Task: estimate the optB88-vdW//rev-vdW-DF2 result for MoO2I2* → MoO2I* + I* on Mo(321) already carrying 12.6 × 10¹⁴ NH/cm² (1.11 nm² cell) (remark: the same calculation in rev-vdW-DF2 missed its lab check on clean surfaces' barriers; it may split as it lands).
Answer: activation barrier from the adsorbed reactant 0.42 eV

Q: What does r2SCAN+rVV10//rev-vdW-DF2 give for the reaction HCOOH* → HCO* + OH* on Ru(0001) precovered with 1.3 chd per nm² (1.59 nm² cell, chd: 1,3-cyclohexadiene) (remark: the same calculation in rev-vdW-DF2 missed its lab check on clean surfaces' barriers; the search may have missed a lower arrangement of the layer)?
A: The activation barrier from the adsorbed reactant is 0.16 eV.

Q: What does r2SCAN+rVV10//rev-vdW-DF2 give for the reaction Si2H6* → 2 SiH3* on Si-terminated tetragonal MoSi2(112) precovered with 4.0 N(CH3)2 per nm² (1.24 nm² cell) (remark: the same calculation in rev-vdW-DF2 missed its lab check on clean surfaces' barriers; the barrier may be too high, as the path starts above the reactants' lowest state)?
A: The activation barrier from the adsorbed reactant is 1.31 eV, the energy of the transition state relative to the gas-phase reactant is 0.95 eV and the energy of the transition state less that on the clean surface, both relative to the gas is 0.81 eV.

Q: What does rev-vdW-DF2 give for the SiCl2F* → SiClF* + Cl* step on ZrSi2(021) with Si termination and axes c < a < b (remark: this method missed its lab check; the saddle has no imaginary mode on a rigid slab; the barrier may be too low, as DFT didn't follow the whole path)?
A: The activation barrier from the adsorbed reactant is 0.37 eV.

Task: estimate the rev-vdW-DF2 result for the elementary step CCHCHCHCC* + * → CCHCHCHC* + C* on Rh(100) (remark: this method missed its lab check).
Answer: activation barrier from the adsorbed reactant 1.10 eV

Q: What does r2SCAN+rVV10//rev-vdW-DF2 give for the reaction HCOOH* → HCOO* + H* on Ir(211) precovered with 1.6 hfac per nm² (1.82 nm² cell, hfac: hexafluoroacetylacetonate) (remark: the same calculation in rev-vdW-DF2 missed its lab check on clean surfaces' barriers)?
A: The activation barrier from the adsorbed reactant is 0.43 eV and the reverse activation barrier from the separately adsorbed products is 1.44 eV.

Q: What does rev-vdW-DF2 give for the elementary step CoH(PF3)4* → Co(PF3)4* + H* over Co/Si-terminated CoSi(100) with 20.5 Co adatoms per nm² (1.56 nm² cell) (remark: this method missed its lab check on clean surfaces' barriers; it may split as it lands)?
A: The activation barrier from the adsorbed reactant is 0.26 eV.

Q: What does optB88-vdW//rev-vdW-DF2 give for the reaction AlH3(N(CH3)3)* → AlH3* + N(CH3)3* on Al/Ni-terminated NiAl(110) precovered with 3.7 (Cp) per nm² (1.64 nm² cell) (remark: the same calculation in rev-vdW-DF2 missed its lab check on clean surfaces' barriers; the layer rearranges into a higher form than its reference, and a lower one may exist; only an estimate, as no saddle converged)?
A: The activation barrier from the adsorbed reactant is 0.84 eV.

Q: What does rev-vdW-DF2 give for the reaction Ni(CH2CHCH2)(Cp)* → Ni(CH2CHCH)(Cp)* + H* on Ni/Si-terminated NiSi(111) precovered with 5.2 Cl per nm² (1.16 nm² cell) (remark: this method missed its lab check on clean surfaces' barriers; the layer rearranges into a higher form than its reference, and a lower one may exist; the search may have missed a lower arrangement of the layer; the barrier may be too low, as DFT didn't follow the whole path)?
A: The activation barrier from the adsorbed reactant is 0.67 eV.

Q: What does r2SCAN+rVV10//rev-vdW-DF2 give for the reaction SiHI* → SiH* + I* on Co/Si-terminated CoSi2(110) (remark: the same calculation in rev-vdW-DF2 missed its lab check)?
A: The activation barrier from the adsorbed reactant is 0.22 eV.

Q: What does r2SCAN+rVV10//rev-vdW-DF2 give for the reaction cyclo[CCCHCHCH]* → CCHCHCHC* on Al-terminated D023-ZrAl3(110) (remark: the same calculation in rev-vdW-DF2 missed its lab check)?
A: The activation barrier from the adsorbed reactant is 1.03 eV.

Task: estimate the r2SCAN+rVV10//rev-vdW-DF2 result for the reaction Cu(P(CH3)3)(Cp)* → Cu(Cp)* + P(CH3)3* on Cu(111) (remark: the same calculation in rev-vdW-DF2 missed its lab check).
Answer: activation barrier from the adsorbed reactant 0.43 eV and energy of the transition state relative to the gas-phase reactant -1.73 eV

Task: estimate the r2SCAN+rVV10//rev-vdW-DF2 result for the CCCC(CF2)O* → CCCC(CF)O* + F* step on the (001) face of Al/Cu-terminated η2-CuAl, indexed with b < c < a (remark: the same calculation in rev-vdW-DF2 missed its lab check; the saddle has no imaginary mode on a rigid slab; the saddle is mainly another motion than the bond's breaking).
Answer: activation barrier from the adsorbed reactant 0.34 eV

Q: What does RPBE//rev-vdW-DF2 give for the reaction Al(CH3CH(CH2)CH3)(hfac)* → Al(CH3CH(CH2)CH3)* + hfac* on Al/Cu-terminated θ-CuAl2(101) (hfac: hexafluoroacetylacetonate) (remark: the saddle has no imaginary mode on a rigid slab)?
A: The activation barrier from the adsorbed reactant is 1.24 eV.

Task: estimate the rev-vdW-DF2 result for Cl loss from Ta(CH3)3Cl2* to give Ta(CH3)3Cl* and Cl* on the Si-terminated (10-12) facet of TaSi2 already carrying 13.8 H adatoms per nm² (1.53 nm² cell) (remark: this method missed its lab check on clean surfaces' barriers; the surface itself rearranges).
Answer: activation barrier from the adsorbed reactant 0.98 eV and energy of the transition state relative to the gas-phase reactant 0.40 eV

Q: What does r2SCAN+rVV10//rev-vdW-DF2 give for CH3CHO(ads) → CH3CO(ads) + H(ads) on RuAl(110) with mixed Al/Ru termination (remark: the same calculation in rev-vdW-DF2 missed its lab check; the slab's lower magnetic state isn't used)?
A: The activation barrier from the adsorbed reactant is 0.00 eV and the energy of the transition state relative to the gas-phase reactant is -1.81 eV.